Computed values

BLYP gives polar orthorhombic hafnium dioxide [Pca2_1] a total energy relative to the CaF₂-type structure of -77.00 meV atom⁻¹.